First-principles data

Crystal, Space group, System, Theory, Remark, Result
"α-Al2O3 (0001) (hydroxylated, bridging OH: 15.3 nm⁻²)", -, "C atom (in a molecule with no bond to the surface; bonded to H and 2 N; C-N 1.33 to 1.34 Å) of intact adsorbed 1,2,4-triazole, θ = 0.73 nm⁻²", r²SCAN ΔSCF on r²SCAN+rVV10 geometries, -, "C 1s binding energy (referenced to the vacuum level of the adsorbate-free surface, calibrated to one measured line) 291.27 eV"
NbAl3, I4/mmm, "interstitial S, most stable site, S next to 3 Al and 2 Nb", DFT-r2SCAN, "rough, from a coarse k-mesh", relaxation volume 25.9 Å^3
amorphous In-Ga-Zn-O (In:Ga:Zn = 2:3:1), -, "In atom (with a share of the trapped electrons; neighbours O at 2.14, 2.16, 2.17 and 2.28 Å; nearest metal In at 2.95 Å; 1.53 Å from the defect) at an O vacancy with one H 3.4 Å away (charge -1; as H on metal; the missing O was bonded to 2 In, 1 Ga and 1 Zn; the metals nearest to the vacant site are In at 1.5 Å, In at 1.8 Å, In at 2.6 Å, In at 2.8 Å and Ga at 3.4 Å)", LAK on r²SCAN geometries, "such values missed their lab check, which had only other elements; a learned potential made the glass; metals trap two of the electrons, and in HSE06 such forms are almost never as stable as charge +1", indium-115 quadrupolar coupling C_Q -91 MHz; asymmetry parameter η of the electric field gradient tensor 0.84
"p(2×2)-O/Ir(111) (0.25 ML, fcc hollow)", -, "C atom (bonded to 3 H and N; C-N 1.38 Å; one of 3 alike) of intact adsorbed Al(NMe2)3, θ = 0.98 nm⁻²", r²SCAN ΔSCF on r²SCAN+rVV10 geometries, not checked against measurements, "core-level C 1s binding-energy shift (relative to C bonded to 3 H and N in gaseous Al(NMe2)3, after adding the adsorbate-free surface's work function) -0.62 eV; initial-state part of the C 1s shift (relative to C bonded to 3 H and N in gaseous Al(NMe2)3, after adding the adsorbate-free surface's work function) 2.58 eV; final-state (screening) part of the C 1s shift (relative to C bonded to 3 H and N in gaseous Al(NMe2)3, after adding the adsorbate-free surface's work function) -3.20 eV"